Computed values

DFT-PBEsol gives a single Ge atom adsorbed on Al(100) (remark: the same calculation in r2SCAN+rVV10 missed its lab check on barriers) an Ed (hopping, easiest direction) of 0.790 eV and an exchange diffusion barrier with a surface atom of 0.621 eV.